DFT results

At the r2SCAN level, AsCa$_{3}$Te [I4/mmm] shows a net spin moment of 0.00 Bohr magnetons per atom.